DFT results

compound  space group  case  lab value  theory  remark  result
AsBiCd2O6  Cmc21  -  -  r²SCAN  -  static permittivity 14.9
Ag2FeSiS4  Pc  -  -  r2SCAN and HSE06  signs depend on the cell's orientation  piezoelectric stress coefficient (e11) -0.35 C/m²; piezoelectric stress coefficient (e12) 0.24 C/m²; piezoelectric stress coefficient (e13) 0.17 C/m²; piezoelectric stress coefficient (e15) 0.00 C/m²; piezoelectric stress coefficient (e24) 0.03 C/m²; piezoelectric stress coefficient (e26) 0.12 C/m²
LiGeBO4  I-4  -  -  r²SCAN  signs depend on the cell's orientation  piezoelectric strain coefficient (d14) -3.1 pC/N; piezoelectric strain coefficient (d15) 2.2 pC/N; piezoelectric strain coefficient (d31) 1.1 pC/N; piezoelectric strain coefficient (d36) -9.1 pC/N
CaF4La2S2  I4/mmm  evaluated at temperature T = 600 K  -  r²SCAN  -  frequency below which heat is carried in 100 nm grains (50%) 77 cm-1; frequency below which heat is carried in 100 nm grains (90%) 209 cm-1
BeCdP4Si2  I-4  holes  -  HSE06+SOC  -  Seebeck coefficient at 900 K (doping 1e+18 per cm³) 725 μV/K; Seebeck coefficient at 900 K (doping 1e+19 per cm³) 527 μV/K; Seebeck coefficient at 900 K (doping 1e+20 per cm³) 334 μV/K; Seebeck coefficient at 900 K (doping 1e+21 per cm³) 168 μV/K
La3Ga5ZrO14  P321  at 600 K  -  r²SCAN  -  frequency below which heat is carried (50%) 62 cm-1; frequency below which heat is carried (90%) 373 cm-1
CuGaSSe  Cc  -  -  r²SCAN  -  largest Pockels coefficient 4.10 pm/V; largest n3r 101 pm/V; largest n3r over the permittivity along the field 9.28 pm/V
Be2CdSe3  Fdd2  -  -  r²SCAN  -  rms displacement at 298 K (Cd, a) 0.109 Å; rms displacement at 298 K (Cd, b) 0.109 Å; rms displacement at 298 K (Cd, c) 0.117 Å; rms displacement at 298 K (Be, a) 0.105 Å; rms displacement at 298 K (Be, b) 0.100 Å; rms displacement at 298 K (Be, c) 0.102 Å
Na2PtS2  Cmc21  -  -  r²SCAN  -  largest Pockels coefficient 2.83 pm/V; largest n3r 45.1 pm/V; largest n3r over the permittivity along the field 3.29 pm/V
CaSc2Se4  P2/m  -  -  r²SCAN  -  band edge's slope at 300 K (conduction edge at a fixed lattice) -0.08 meV/K; band edge's zero point shift (conduction edge at a fixed lattice) -43 meV; band edge's shift at 300 K (conduction edge at a fixed lattice) -54 meV
Ba2MnO4  I4/mmm  evaluated at temperature T = 600 K  -  r2SCAN+U  -  frequency below which heat is carried (50%) 73 cm-1; frequency below which heat is carried (90%) 315 cm-1
Rb2S2  P-62m  -  -  r²SCAN  -  powder d 0.17 pm/V; largest d with pump and harmonic polarised alike 0.25 pm/V; Miller ratio 0.022 pm/V
InMgS4Y  Imma  evaluated at temperature T = 600 K  -  r²SCAN  -  lattice thermal conductivity 3.1 W/(m K); isotopically pure lattice thermal conductivity 3.1 W/(m K); lattice thermal conductivity in 100 nm grains 1.9 W/(m K); lattice thermal diffusivity 1.8 mm²/s; isochoric heat capacity 1.73 MJ/(m³ K); heat capacity weighted anharmonic linewidth percent of frequency 4.4
glaserite-type K3O8V2Yb  -  -  -  r2SCAN and HSE06  -  electronic permittivity 3.08; refractive index 1.75; birefringence 0.007; reflectance below the gap 0.075; electronic polarisability 21.9 Å³ per formula unit; highest polar longitudinal frequency 1013 cm-1
Na5O6Os  C2/m  -  -  PBEsol+U  without LO-TO splitting  top optical phonon 724 cm⁻¹
HKO3Se  P-1  -  -  r²SCAN  -  rms displacement at 298 K (K, a) 0.145 Å; rms displacement at 298 K (K, b) 0.141 Å; rms displacement at 298 K (K, c) 0.141 Å; rms displacement at 298 K (H, a) 0.195 Å; rms displacement at 298 K (H, b) 0.169 Å; rms displacement at 298 K (H, c) 0.169 Å
Ag2S  Cmcm  -  Ag2S (P21/c): refractive index 3.55 (at 589 nm, only one index listed)  HSE06  -  electronic permittivity 7.38; refractive index 2.72; birefringence 0.236; reflectance below the gap 0.213; electronic polarisability 9.93 Å³ per formula unit
NaP2S6Sc  Fdd2  evaluated at temperature T = 600 K  -  r²SCAN  -  lattice thermal conductivity 0.72 W/(m K); isotopically pure lattice thermal conductivity 0.72 W/(m K); lattice thermal conductivity in 100 nm grains 0.67 W/(m K); lattice thermal diffusivity 0.46 mm²/s; isochoric heat capacity 1.56 MJ/(m³ K); heat capacity weighted anharmonic linewidth percent of frequency 6.9
CCoO3  R-3c  -  -  r2SCAN+U  -  mean on site force constant (Co) 169 N/m; mean on site force constant (C) 894 N/m; mean on site force constant (O) 410 N/m
Ba2CaSnTe4  P2/m  holes  -  r2SCAN+SOC  -  Seebeck coefficient at 600 K (doping 1e+18 per cm³) 690 μV/K; Seebeck coefficient at 600 K (doping 1e+19 per cm³) 492 μV/K; Seebeck coefficient at 600 K (doping 1e+20 per cm³) 301 μV/K; Seebeck coefficient at 600 K (doping 1e+21 per cm³) 123 μV/K
BaCe2CoS5  I4/mcm  -  -  r²SCAN  -  net moment 0.00 μB per atom
Ga4Sb2SnTe  I-42m  -  -  r2SCAN+rVV10  -  rms displacement along one axis at 0 K (Ga) 0.046 Å; rms displacement along one axis at 0 K (Sn) 0.040 Å; rms displacement along one axis at 0 K (Sb) 0.039 Å; rms displacement along one axis at 0 K (Te) 0.039 Å
X2-O5SiY2  C2/c  holes  -  r2SCAN+SOC  -  Seebeck coefficient at 900 K (doping 1e+18 per cm³) 788 μV/K; Seebeck coefficient at 900 K (doping 1e+19 per cm³) 590 μV/K; Seebeck coefficient at 900 K (doping 1e+20 per cm³) 391 μV/K; Seebeck coefficient at 900 K (doping 1e+21 per cm³) 192 μV/K
Hf5Te4  I4/m  Hf 4f core level, reference: hafnium, in space group 194  -  r²SCAN  -  binding energy from the Fermi level 14.31 eV; binding energy shift 0.11 eV; initial state part of the shift 0.21 eV; screening part of the shift -0.10 eV
AsDySe  Pnma  -  -  r²SCAN  -  rms displacement along one axis at 298 K (Dy) 0.076 Å; rms displacement along one axis at 298 K (As) 0.083 Å; rms displacement along one axis at 298 K (Se) 0.075 Å
GeKNdS4  P21  -  -  r2SCAN+rVV10 and r2SCAN  signs depend on the cell's orientation  piezoelectric strain coefficient (d34) -5.7 pC/N; piezoelectric strain coefficient (d36) 2.3 pC/N
Cu2F6Rh  Pnnm  -  -  r²SCAN  -  vibrational free energy (50 K) 47 meV/atom; vibrational free energy (100 K) 45 meV/atom; vibrational free energy (200 K) 31 meV/atom; vibrational free energy (298 K) 9 meV/atom; vibrational free energy (600 K) -100 meV/atom; vibrational free energy (1000 K) -303 meV/atom
Br4Li2Mg  Cmmm  electrons  -  r2SCAN+SOC  -  highest power factor over relaxation time (with a coefficient of at least 100 microvolt per K, 900 K) 12 ×10¹⁰ W/(m K² s)
O12PtSr4Ti3  P4/m  -  -  r²SCAN  -  rms displacement along one axis at 0 K (Sr) 0.041 Å; rms displacement along one axis at 0 K (Pt) 0.023 Å; rms displacement along one axis at 0 K (Ti) 0.039 Å; rms displacement along one axis at 0 K (O) 0.059 Å
BeLa3S7Sb  P63  evaluated at temperature T = 300 K  -  r²SCAN  -  cubic forces at classical thermal displacements percent of harmonic 19; four phonon percent of heat carrying phonons scattering 5; tunnelling percent of conductivity 18
In2Se4Zn  P-42m  -  -  r2SCAN+rVV10  -  highest phonon frequency 244 cm-1; highest longitudinal phonon frequency at gamma 241 cm-1; mean phonon frequency 141 cm-1; Debye temperature of the mean phonon frequency 270 K; widest phonon gap 7 cm-1; zero point energy 26.2 meV/atom
BeCu2GeS4  I-42m  evaluated at temperature T = 300 K  -  r²SCAN  -  cubic forces at classical thermal displacements percent of harmonic 19; four phonon percent of heat carrying phonons scattering 12; tunnelling percent of conductivity 2